At the AM05 level, LaYSi2O7 (space group C2/c) (C2 order with 33% unlike pairs) (remark: doubtful: it includes the strain energy of another functional's geometry) shows an energy relative to the C2 ordering with 100% unlike pairs of 19.82 meV atom⁻¹.
According to r2SCANh, AgAlSiTe2Se2 (space group C2) (C2 order with 33% unlike pairs) (remark: doubtful: it includes the strain energy of another functional's geometry) has an energy relative to the C2 ordering with 100% unlike pairs of 25.77 meV atom⁻¹.